Calculated properties

Q: What does DFT (PBEsol) give for a kink in a step parallel to the [-111] direction on the (211) facet of W [Im-3m] (calculated on vicinal (15 7 10) with 11.7 Å wide terraces and a kink–kink distance of 8.2 Å, no reconstruction) (remark: not checked against measurements; not converged with the slab's thickness or the k-mesh; depends on the convention for the step's length, here its perpendicular projection)?
A: The kink formation energy of one of its two sorts of kink is 346 meV.

Task: estimate the RPBE on rescaled PBEsol geometries result for a kink in a step parallel to the [1-11] direction on the (110) facet of Ta [Im-3m] (unreconstructed, from vicinal (13 11 -4) and (11 7 -2) surfaces, kink spacings 9.5 and 7.6 Å, terrace widths 9.6 and 9.0 Å, averaged over the two kink types) (remark: the same calculation in r2SCAN+rVV10 missed its lab check; not converged with the slab's thickness or the k-mesh).
Answer: energy cost of forming a single kink 98 meV, mean thermal kink spacing x0 (independent-kink estimate, 25 °C) 6.6 nm, mean thermal kink spacing x0 (independent-kink estimate, 200 °C) 1.8 nm and mean thermal kink spacing x0 (independent-kink estimate, 400 °C) 1.0 nm